compound & symmetry & case & method & average volume per atom [Å³ per atom] \\
\hline
CuHg$_2$AlS$_4$ (copper mercury aluminum sulfide) & I-42m & - & r2SCAN+SOC & 21.8 \\
intermetallic V$_4$WRu & Cmmm & (001) biaxial strain, ε = -1% & GGA-PBEsol & 13.2 \\